monoclinic zirconia, nearest-neighbor Ca_Zr–Ta_Zr pair, charge -2, spin 1/2, about C1 symmetry, nucleus: Zr with 7 O at 1.98 to 2.34 Å, 3.9 Å from the atom with the most spin by PBEsol on HSE06 geometries (remark: not checked against measurements) → quadrupole coupling eQVzz/h of ⁹¹Zr -33.8 MHz